1. Ti2CrCoPt2Al2 in F222: PET-OMat-S (machine-learned potential) volume per atom 14.1 Å3/atom
2. NbCoNi in Cmcm: HISS volume per atom 12.5 Å3/atom